Simulation summary

1. BeP$_2$Zn$_2$ (P4$_2$/nmc, #137): r²SCAN Young's modulus 115 GPa
2. O$_{10}$Si$_2$Zn$_5$ (C222$_1$, #20): r²SCAN Young's modulus 92 GPa